Simulation summary

Ga2Al3P4As in Cm, neutral Ga-on-P antisite (site 3 of 4), 30-atom cell, from the pure elements by GGA-PBEsol -> defect formation energy 3.51 eV
Sn₂CdTe₃ in P-3m1, neutral antisite Te on the Cd sublattice, 24-atom simulation cell, with respect to the elemental phases by r²SCAN (remark: doubtful) -> defect formation energy 1.56 eV
HfTiSi4 in P2/c, neutral Ti-on-Hf antisite, 24-atom cell, from the pure elements by GGA-PBE -> defect formation energy -0.09 eV
ordered Si₀.₅Ge₀.₅ in C2/m, neutral Ge vacancy defect (site 2 of 3), 36-atom host supercell, Ge-rich regime by optB88-vdW (remark: doubtful: it includes the strain energy of another functional's geometry) -> defect formation energy 2.68 eV
rock-salt TiN in Fm-3m, neutral N vacancy, 54-atom cell, Ti-rich by PET-MAD-S 1.6 (machine-learned potential) -> defect formation energy -1.44 eV
GaIn₃Se₃S in P3m1, neutral antisite S on the Se sublattice (site 3 of 3), 32-atom simulation cell, with respect to the elemental phases by PBEsol+D3(BJ) (remark: doubtful: it includes the strain energy of another functional's geometry) -> defect formation energy -0.35 eV
Al₉NbTi₂ in C2/m, neutral antisite Nb on the Ti sublattice, 36-atom simulation cell, with respect to the elemental phases by vdW-DF-cx (remark: doubtful: it includes the strain energy of another functional's geometry) -> defect formation energy -0.01 eV
H₄NF in P6₃mc, neutral H vacancy defect (site 2 of 2), 36-atom simulation cell, with respect to the elemental phases by PBE+D3(BJ) (remark: doubtful: it includes the strain energy of another functional's geometry) -> defect formation energy 3.24 eV
ordered Hf₀.₇₅Zr₀.₂₅O₂ in Amm2, neutral O vacancy defect (site 4 of 6), 24-atom simulation cell, with respect to the elemental phases by r²SCAN (remark: doubtful: it includes the strain energy of another functional's geometry) -> defect formation energy 6.50 eV
InSb in P3m1, neutral antisite In on the Sb sublattice, 36-atom host supercell, In-rich regime by GGA-PBE -> defect formation energy 1.03 eV
Sn2GeSi9 in P31m, neutral Cu interstitial, 36-atom cell, from the pure elements by revPBE (remark: doubtful: it includes the strain energy of another functional's geometry) -> defect formation energy 1.36 eV
SiGe₂ in P3m1, neutral Ge vacancy defect (site 2 of 8), 36-atom host supercell, Ge-rich regime by MACE-MPA-0 (machine-learned potential) -> defect formation energy 2.67 eV